Simulation summary

## single V atom on freestanding monolayer 1H-MoSe2 with one Mo and its six coordinating Se atoms removed, saddle-point geometry for through-sheet diffusion
r²SCAN+rVV10 results
remark: the top is a crossing of two electronic states
out-of-plane distance from the centre plane of the sheet: 0.58 Å
Bader charge of V: 1.17 e
minimum V–Se distance: 2.45 Å
minimum V–Mo distance: 3.20 Å
ΔE_def(sheet): 1.27 eV

## amorphous GaZnO_x (Ga/Zn = 1/1), O atom (neighbours Ga at 1.81 Å (which has 4 O), Zn at 1.92 Å (4 O), Ga at 1.95 Å (5 O)), defect-free, melt-quenched sample 4, broadened by 1 eV, energy scale aligned to the experimental peak of ZnO
r²SCAN with half a core hole results
remark: not checked against measurements; a learned potential made the glass
O K-edge absorption cross section at the 1st of 5 peaks: 0.93 Mb
maximum cross-section σ_max of O K-edge absorption peak 2 of 5: 1.04 Mb
O K-edge XAS peak height (absolute cross section, 3rd of 5 peaks): 1.02 Mb
photoabsorption cross-section σ at O K-edge peak 4 of 5: 0.49 Mb
photoabsorption cross-section σ at O K-edge peak 5 of 5: 0.49 Mb

## free-standing (011) slab of polar orthorhombic (Pca21) Hf0.5Zr0.5O2 with 8 cation layers, polar along c, Hf and Zr ordered in alternate layers, after adsorption of 3 H2O on each face of the 37 Å² cell
LDA on r²SCAN+rVV10 geometries results
remark: the same calculation in r2SCAN+rVV10 missed its lab check; includes the effect of the field from its faces' net charge; the bare film is only metastable
ΔE_ads per H2O vs. the bare slab (exothermic if negative): -1.738 eV

## bixbyite-phase Y2O3(111) with a hydroxyl coverage of 3.1 bridging OH per nm², reaction O-H* + O-Y(MeCp)2* → (O)2Y(MeCp)* + MeCpH (later ligand exchange; following O-H* + Y(MeCp)3 → O-Y(MeCp)2* + MeCpH; the grafted Y is bonded to one O and one OH of the surface), cell area 1.94 nm²
HSE06-D3(BJ)//r²SCAN+rVV10 results
calculated band gap Eg of the thin slab with surface states at the transition-state geometry: 3.88 eV
calculated band gap of the thin slab after the reaction step (surface states included, any gas-phase product removed): 3.98 eV
vacuum-aligned highest occupied eigenvalue of the slab in the final state without any gas-phase product: -5.68 eV
E_LUMO − E_vac of the slab after reaction, with any gaseous byproduct removed: -1.70 eV

## O2Ru (P42/mnm), B hopping between interstitial positions, direction of minimum diffusivity, lying in the (001) plane
RPBE + harmonic transition-state theory on rescaled r²SCAN geometries and vibrations results
remark: not checked against measurements; run without spin, though r2SCAN would give the crystal moments
log₁₀ D (D in m²/s) at 100 °C: -37.5
log₁₀ D (D in m²/s) at 400 °C: -23.5
log₁₀ D (D in m²/s) at 800 °C: -16.9
Arrhenius activation energy Ea of diffusion at 400 °C: 2.34 eV
log₁₀[D₀/(m² s⁻¹)] at 400 °C: -6.0

## hydroxylated (-111) surface of monoclinic HfO2 (2.3 terminal OH/nm², 2.3 bridging OH/nm², 2.3 H2O/nm²), N atom (bonded to 2 C, and to Hf of the surface) of intact adsorbed pyridine, areal coverage of 0.76 per square nanometer
PBEsol ΔSCF on r²SCAN+rVV10 geometries results
remark: not checked against measurements
nitrogen 1s core-level binding energy shift relative to N with 2 C neighbours in gaseous pyridine: 0.27 eV

## diffusion of the interstitial F along the Σ9 (221)[1-10] symmetric tilt grain boundary in CsCl-type RuAl
DFT-PBEsol results
remark: not checked against measurements
segregation energy referenced to the identical defect in bulk RuAl (negative values favor segregation): -2.61 eV

## the gas-phase ligand exchange ZrHCl3 + SiH4 → ZrH2Cl2 + SiH3Cl
transition-state theory with Eckart tunneling on ωB97M-V//ωB97X-D3(BJ) results
remark: not checked against measurements
log10 rate constant (cm3 molecule-1 s-1, 100 °C, high-P limit): -27.9
log10 rate constant (cm3 molecule-1 s-1, 200 °C, high-P limit): -24.9
log10 rate constant (cm3 molecule-1 s-1, 300 °C, high-P limit): -22.9
log10 rate constant (cm3 molecule-1 s-1, 400 °C, high-P limit): -21.5